Simulation summary

Formula	Space group	Theory	Remark	Energy of mixing from ZnInAsTe and ZnInPTe in the R3m structure [meV/atom]
Zn₃In₃As₂PTe₃	Cm	WC	doubtful: it includes the strain energy of another functional's geometry	-0.005